When an unsupported 8-cation-layer (101) slab cleaved from ferroelectric o-ZrO₂ (Pca21) (polar c axis, coverage of 3 H₂O per 37 Å² on each face) is calculated with r²SCAN on r²SCAN+rVV10 geometries (remark: not checked against measurements; includes the effect of the field from its faces' net charge; it may have no barrier to the lower form; only metastable), the surface excess energy per unit area relative to the parent crystal and gaseous H₂O at 0 K, averaged over both sides is -0.003 J/m² and the excess energy over the bulk monoclinic (P21/c) polymorph and free H₂O molecules at 0 K is 49.0 meV per cation. When a free-standing (001) film of 4 cation layers cut from tetragonal (P42/nmc) HfO2 (indexed on a 3.6 × 3.6 × 5.2 Å cell, with 2 × (O replaced by 2 F) on each face per 25 Å² cell) is calculated with HSE06 on r²SCAN+rVV10 geometries (remark: not checked against measurements; the film left that phase as it relaxed, and what it became depends on the search), the surface excess energy per unit area, averaged over the top and bottom surfaces and referenced to the crystal and free HF and H₂O at 0 K is -1.437 J/m² and the total energy referenced to the monoclinic (P21/c) bulk crystal and isolated HF and H₂O at T = 0 K is -415.4 meV per cation. We ran one-shot HSE06 on r²SCAN+rVV10 orbitals and geometries on a free-standing (101) film of 8 cation layers cut from polar orthorhombic (Pca21) Hf0.5Zr0.5O2 (polar axis c, Hf and Zr in alternate planes, with 2 × (O replaced by 2 F) on each face per 37 Å² cell) (remark: not checked against measurements; includes the effect of the field from its faces' net charge; it may have no barrier to the lower form; only metastable) and found that its surface excess energy per unit area, averaged over the top and bottom surfaces and referenced to the crystal and free HF and H₂O at 0 K is -0.378 J/m² and its total energy referenced to the monoclinic (P21/c) bulk crystal and isolated HF and H₂O at T = 0 K is -42.4 meV per cation.